When NaCaYMoO6 (space group P21) (no spin) is calculated with DFT (r2SCAN), the formation energy per atom is -2.9 eV/atom. When Li2SrZn2Si2 (space group R-3m) is calculated with DFT-PBEsol, the minimum optical phonon frequency at q = 0 is 71 cm⁻¹, the highest Γ-point phonon frequency without LO–TO splitting is 372 cm⁻¹ and the vibrational frequency of strontium moving in phase with its own copies is 103.7 cm⁻¹. When AgCr2Se4 (space group Fd-3m) is calculated with DFT (r2SCAN), the atomic volume is 22 Å³/atom. We ran DFT (r2SCAN) on the (201) surface of Hf2ZrGe2 (space group P4/mbm) and found that its work function φ is 4.1 eV. We ran r2SCAN+rVV10 on MnP-type ZrTe and found that its mass density is 7.42 g/cm^3, its formation energy with respect to competing phases is 32 meV atom⁻¹, its energy of cohesion is 5.28 eV/atom and its total density of states (TDOS) at E_F is 0.37 per eV per atom. When CsGaP (space group Immm) is calculated with DFT (r2SCAN) (remark: without scattering by electrons), the aa component of the lattice thermal conductivity tensor at 300 K (BTE with r2SCAN force constants) is 3.09 W/(m K), the component of the lattice thermal conductivity tensor along b at 300 K (DFT-r2SCAN, BTE) is 0.95 W/(m K), the κ_L along c at 300 K (r2SCAN-BTE) is 0.61 W/(m K), the average lattice thermal conductivity κ_L at 300 K without isotope scattering (Boltzmann transport equation, r2SCAN) is 1.56 W/(m K) and the maximum directional lattice thermal conductivity at 300 K from the Boltzmann transport equation with r2SCAN is 3.09 W/(m K). When the Ba4GaO (021) surface (space group Cmcm) is calculated with DFT (r2SCAN), the work function φ is 2.3 eV. We ran DFT (r2SCAN) on the Sr2Ni3Ge5 (021) surface (space group Ibam) (no spin) and found that its surface energy is 0.9 J/m². When Cu4Mo5O17 (space group P-1) is calculated with r2SCAN+U (remark: without LO-TO splitting), the highest phonon wavenumber at q = 0 (without LO–TO splitting) is 930 cm⁻¹. We ran phonons at Γ and the response to a field (r2SCAN) on AgInS2 (space group Pna21) (temperature: 600, bands: hse06, carriers: electrons, doping: 19) and found that its ε_s (AMSET input) is 9.4 and its effective POP energy is 33 meV. We ran DFT (r2SCAN) on MgCuZn (space group Imma) and found that its mass density is 5.71 g/cm^3, its formation energy with respect to competing phases is -19 meV atom⁻¹, its energy of cohesion is 2.57 eV/atom and its total density of states (TDOS) at E_F is 0.23 per eV per atom. When ZrNbAl6 (space group P4/mmm) is calculated with DFT (r2SCAN), the magnetic moment is 0.0 μB/atom. When Sc2NiS (space group Cmcm) is calculated with r2SCAN+rVV10, the mass density is 4.41 g/cm^3, the formation energy with respect to competing phases is 27 meV atom⁻¹, the energy of cohesion is 5.39 eV/atom and the total density of states (TDOS) at E_F is 0.78 per eV per atom. When Hg2CdZnS4 (space group I-42m) is calculated with AMSET without the carriers' screening of phonons (r2SCAN's bands fitted to HSE06's, with spin-orbit coupling), the POP share of the total electron scattering rate at 600 K (pure crystal) is 96 %, the best-to-worst-axis S²σ ratio at 600 K from AMSET, at the electron concentration that maximizes the best-axis S²σ is 1.1, the AMSET-calculated best-axis power factor (PF) at 600 K, maximized over electron concentration is 2.9 μW/(cm K²), the electrical conductivity at an electron concentration of 10¹⁹ cm⁻³ and 600 K (AMSET) is 118 S/cm and the electron mobility at n = 10¹⁹ cm⁻³ and 600 K (AMSET) is 74 cm²/Vs. When PbZn2SiN4 (space group Pmn21) (temperature: 300, mass of: Pb, mass: 118.7) is calculated with Boltzmann equation in the hybrid HSE06, with Pb's mass set to 118.7, the relative coherence contribution to the lattice thermal conductivity at 300 K (BTE, HSE06, mass of one element modified) is 0.49 %, the 4ph share of the total scattering rate of heat-carrying phonons at 300 K (HSE06 phonon BTE, mass substitution on one element) is 3.8 %, the Λ_50% of κ_L accumulation (300 K, BTE, HSE06, one element's mass changed) is 392.7 nm, the a-axis lattice thermal conductivity at 300 K (BTE, HSE06, atomic mass of one element modified) is 33.82 W/(m K), the b-axis lattice thermal conductivity κ_lat at 300 K with mass substitution on one element (HSE06, phonon BTE) is 26.64 W/(m K) and the κ_lat,c (300 K, BTE, HSE06, mass substitution on one element) is 34.00 W/(m K). When ZnZrN2 (space group Pna21) (temperature: 300, grain: 20) is calculated with DFT (r2SCAN), the κ_L along c at 300 K (r2SCAN-BTE) is 16.37 W/(m K).